amorphous Si3N4, surface groups: 4.3 NH2/nm² + 4.3 NH/nm², reaction N-H* + GeH4 → N-GeH3* + H2, surface cell area 1.16 nm², p = 10 Pa by transition-state theory on optB88-vdW//r2SCAN+rVV10 (remark: r2SCAN+rVV10 missed its lab check on sticking probabilities; its edge-sharing tetrahedra may be unusually reactive; one patch of a glass that a learned potential made; the slab has a lower form) → lg(r_net / s⁻¹) per site, competing pathways excluded, T = 150 °C -17.2, lg(r_net / s⁻¹) per site, competing pathways excluded, T = 250 °C -13.8, lg(r_net / s⁻¹) per site, competing pathways excluded, T = 350 °C -11.4, lg(r_net / s⁻¹) per site, competing pathways excluded, T = 450 °C -9.7
methylated amorphous SiO2 as a model for SiOCH, with 2.8 Si–CH3 nm⁻² and 1.4 OH nm⁻², reaction O-H* + SiH2(NEt2)2 → O-SiH2(NEt2)* + HNEt2 (SiH2(NEt2)2 = bis(diethylamino)silane) at a full inhibitor layer of (dimethylamino)trimethylsilane (bound by SiMe3(NMe2) + H* → SiC3H9* + C2H7N; 0.7 per nm²), surface cell area 1.45 nm², p = 10 Pa by transition-state theory on ωB97M-V//r2SCAN+rVV10 (remark: not checked against measurements; a higher saddle may lie on the way; an unconfirmed saddle; one patch of a glass that a learned potential made; the by-product is still bonded; the slab may have a lower form; with estimated vibrations) → lg(r_net / s⁻¹) per site, competing pathways excluded, T = 150 °C -6.9, lg(r_net / s⁻¹) per site, competing pathways excluded, T = 250 °C -6.2, lg(r_net / s⁻¹) per site, competing pathways excluded, T = 350 °C -5.8
a-Al2O3 (7.2 OH/nm²), reaction SnCl4 → SnCl3* + Cl*, surface cell area 1.11 nm², p = 10 Pa by transition-state theory on ωB97M-V//r2SCAN+rVV10 (remark: r2SCAN+rVV10 missed its lab check on sticking probabilities; one patch of a glass that a learned potential made; other bonds change too; the product can fall back, so it assumes a further step that takes 1 s; the slab has a lower form; with estimated vibrations) → lg(r_net / s⁻¹) per site, competing pathways excluded, T = 150 °C -6.7, lg(r_net / s⁻¹) per site, competing pathways excluded, T = 250 °C -5.7, lg(r_net / s⁻¹) per site, competing pathways excluded, T = 350 °C -6.3, lg(r_net / s⁻¹) per site, competing pathways excluded, T = 450 °C -7.5
bare Ru(0001) surface, reaction Hf(MeCp)2Me(OMe) → Hf(MeCp)2(OMe)* + Me* (Hf(MeCp)2Me(OMe) = methoxo(methyl)bis(methylcyclopentadienyl)hafnium) at a full inhibitor layer of butanethiol (bound by BuSH → C4H9S* + ½ H2; 5.7 per nm²), surface cell area 1.57 nm², p = 10 Pa by transition-state theory on r2SCAN+rVV10 (remark: not checked against measurements; a surface atom is drawn up, over an unknown barrier; from a constrained structure, not a true saddle; the final products' energy is unknown; the inhibitors move aside, over an unknown barrier; with estimated vibrations) → lg(r_net / s⁻¹) per site, competing pathways excluded, T = 150 °C -74.6, lg(r_net / s⁻¹) per site, competing pathways excluded, T = 250 °C -61.2, lg(r_net / s⁻¹) per site, competing pathways excluded, T = 350 °C -52.1
amorphous HfO2 with 6.7 OH per nm², reaction O-H* + Hf(MeCp)2Me(OMe) → O-Hf(MeCp)2(OMe)* + CH4 (Hf(MeCp)2Me(OMe) = methoxo(methyl)bis(methylcyclopentadienyl)hafnium) at a full inhibitor layer of acetylacetone (enol) (bound by Hacac + OH* → C5H7O2* + H2O; 3.3 per nm²), less one molecule per cell,, 1.19 nm² cell, gas at 10 Pa by transition-state theory on rev-vdW-DF2//r2SCAN+rVV10 (remark: not checked against measurements; an unconfirmed saddle; one patch of a glass that a learned potential made; the separated products may be too high; with estimated vibrations) → lg(r_net / s⁻¹) per site, competing pathways excluded, T = 150 °C -19.0, lg(r_net / s⁻¹) per site, competing pathways excluded, T = 250 °C -16.3, lg(r_net / s⁻¹) per site, competing pathways excluded, T = 350 °C -14.4
bare W(110) surface, reaction [C2H5O]* + MoOCl4 → Cl* + [C2H5O]MoOCl3 at a full inhibitor layer of ethanol (bound by EtOH → C2H5O* + ½ H2; 6.7 per nm²), surface cell area 1.48 nm², p = 10 Pa by transition-state theory on r2SCAN+rVV10 (remark: not checked against measurements; a lower path may exist; each molecule is taken to wait as the bound ion; other bonds change too; the adsorbed precursor is ionized, so this holds only at about one per cell; with estimated vibrations) → lg(r_net / s⁻¹) per site, competing pathways excluded, T = 250 °C -0.9, lg(r_net / s⁻¹) per site, competing pathways excluded, T = 400 °C 3.3, lg(r_net / s⁻¹) per site, competing pathways excluded, T = 550 °C 4.1